First-principles data

Q: What does DFT-r2SCAN give for an O atom (bonded to 1 In and 2 Ga; 3.98 Å from the defect) at an O vacancy holding one H (charge -1; as H on metal; the missing O was bonded to 1 In, 1 Ga and 1 Zn; nearest metals Zn at 1.9 Å, Ga at 1.9 Å, In at 2.2 Å, Ga at 3.2 Å and In at 3.7 Å) in amorphous In-Ga-Zn oxide (In:Ga:Zn = 3:2:1) (remark: not checked against measurements; a learned potential made the glass; metals trap two of the electrons, and in HSE06 such forms are almost never as stable as charge +1; without the cell's charged background, about 0.2 eV higher per unit of positive charge; with the core hole its sign may differ)?
A: The initial-state O 1s core-level binding energy shift relative to the O average in the defect-free film is 0.17 eV and the O 1s BE shift (initial state only, same atom, defective minus pristine) is -0.23 eV.

Q: What does harmonic transition-state theory on RPBE//rev-vdW-DF2 give for the reaction Rh(hfac)(CO)2* → Rh(CF3C(O)CC(CF3)O)(CO)2* + H* on Rh(211) precovered with 1.1 hfac per nm² (1.78 nm² cell, hfac: hexafluoroacetylacetonate) (remark: a lower path, on which other bonds change too, may exist; may be too fast, as any rise to the separated fragments isn't counted)?
A: The log10 of the probability of reaction per impinging gas molecule at 300 °C, provided the layer does not block it is -25.7.